DFT results

[r²SCAN+rVV10] bare Mo(110), reaction MoO2Cl2 → MoOCl2* + O* at a full inhibitor layer of butanal (bound by butanal → C4H7O* + ½ H2; 5.9 per nm²), 1.54 nm² cell (remark: not checked against measurements; from a constrained structure, not a true saddle; the top may be a constrained point on the way into the layer): transition-state energy relative to the separated reactants = 0.47 eV, ΔE_TS, inhibited minus uninhibited surface, each at its best site = 5.64 eV
[PBE0-D3(BJ)//ωB97X-D3(BJ)] gas-phase dissociation LiCp → Li + Cp (remark: not checked against measurements): BDE(0 K) = 3.52 eV
[PBE0-D3(BJ)//ωB97X-D3(BJ)] the gas-phase reaction C6H5NH2 + Si(OH)(OSiH3)3 → H2O + Si(OSiH3)3(NHC6H5), second reactant: a molecular model of a lone silanol; surface modeled: silica (remark: not checked against measurements): enthalpy change from reactants to products at 298 K = 31.0 kJ mol⁻¹
[PBEsol on HSE06 geometries] m-HfO2, N-for-O substitution adjacent to an Al-for-Hf substitution, charge -1, spin 1/2, on the O site with 3 Hf at a mean 2.08 Å, about C1 symmetry, nucleus: Hf with 6 O at 2.04 to 2.27 Å and 1 N at 2.20 Å, 2.2 Å from the atom with the most spin (remark: this charge is never the stable one; the isotropic part lacks core polarization): ¹⁷⁷Hf isotropic hyperfine parameter a_iso = -21.7 MHz, ¹⁷⁷Hf dipolar HFC A_dip (A∥ = A_iso + 2A_dip) = -0.58 MHz
[r²SCAN+rVV10] hydrogenated amorphous silicon, with 10% H (modelled as H12Si108), one CO molecule, at one cell's lowest site, centred 2.88 Å from the nearest atom of the undisturbed glass, closest contact C to Si 2.62 Å, at rest (remark: a learned potential made the glass; for the intact gas, which may also react with the glass): sum of the net Bader charges of the molecule's atoms = -0.26 e, bond length r of the molecule = 1.155 angstrom, displacement of the most displaced atom of the amorphous host = 0.11 angstrom, host strain energy = 0.06 eV
[LDA] TiO2 (rutile), (111) film strained 50% of the way to the lattice of IrO2, space group C2/m (remark: not checked against measurements; its symmetry isn't settled): strain-induced energy change ΔE from the zero-stress state = 9.1 meV per formula unit, average in-plane stress (tensile positive) = -0.9 GPa, imposed in-plane lattice strain via the basal cell edge (+ = tensile) = -1.23 %, in-plane epitaxial strain applied through c (positive for tension) = 3.78 %
[PBE0-D3(BJ)//ωB97X-D3(BJ)] dissociative electron attachment to gas-phase SiCl3(OH) forming OH⁻ and SiCl3 (remark: not checked against measurements): thermochemical threshold E_th(0 K) = 3.70 eV
[r²SCAN+rVV10] clean AlN(10-10), reaction NH3(g) → NH2* + H* (dissociative adsorption; NH2 goes to the Al atom and H to the N atom) at two bonded surface atoms (bare Al and bare N), 1.23 nm² cell: ZPE(TS) − ZPE(adsorbed state) = -0.15 eV, zero-point energy correction to the transition-state energy relative to the separated reactants = -0.03 eV, ZPE contribution to the adsorption energy of the precursor state before reaction = 0.12 eV, ΔZPE of reaction (separated reactants → product) = 0.06 eV
[B3LYP-D4/C-PCM] the second intermediate in the aqueous cleavage of the Si-O bond of SiF-O at a corner of the cage Si4O6, whose other corners bear H (a cluster model of SiO2) by HF2⁻, 3 further explicit waters, etchant at 1 mol/L, associative path; at this point: adduct: Si-O bond distance (bond to the leaving group) = 1.866 angstrom
[DD-r²SCAN] InGaZnO4 in P2/m, Zn on Ga's site, with its cations ordered, in its lowest form at each charge (remark: the supercell may bias an open shell's anisotropy; not checked against measurements): lowest principal elastic dipole moment at charge 0 (positive sign: defect expands the lattice) = 3.5 eV, intermediate eigenvalue of the elastic dipole tensor in charge state 0 (positive for lattice expansion) = 4.4 eV, elastic dipole tensor, max. principal value (q = 0, > 0 for expansion) = 5.9 eV
[ωB97M-V//ωB97X-D3(BJ)] gas-phase dissociative ionization e⁻ + Ge(hmds) → Ge⁺ + hmds + 2 e⁻, hmds: bis(trimethylsilyl)amido (remark: not checked against measurements): thermochemical threshold E_th(0 K) = 11.39 eV
[RPBE on rescaled rev-vdW-DF2 geometries] silver incorporated at one Si lattice site 4.5 Å beneath the IrSi(011) surface (Si-terminated), axes b < a < c (remark: the same calculation in rev-vdW-DF2 missed its lab check on pure metals; a whole plane shifted sideways, so it may depend on the slab's size): substitution energy of Ag for Si relative to bulk Ag and bulk Si = 3.57 eV